Computed values

* La3N2S [P-3m1], neutral vacancy on the N sublattice (V_N), supercell of 24 atoms: LDA mean density of states in a window of roughly ±0.4 eV centred on E_F 0.381 states/eV per atom
* Cd4HgZnTe6 [R3], neutral antisite Hg on the Te sublattice (Hg_Te) (next to 3 Cd and 1 Zn), pure-element reservoirs, 24-atom supercell: PET-OMAD-S (machine-learned potential) defect formation enthalpy ΔH_f 2.35 eV
* Zr3Zn2O [P4132], (001) surface, 5.4 Å film: LDA mean density of states in a window of roughly ±0.2 eV centred on E_F 0.859 states/eV per atom
* RbK2Bi [Fm-3m], neutral rubidium antisite on the potassium site, cell size N_atoms = 32: evGW0@r2SCAN calculated max. energy gap near E_F 0.909 eV, calculated E_gap (HOMO-LUMO) 0.909 eV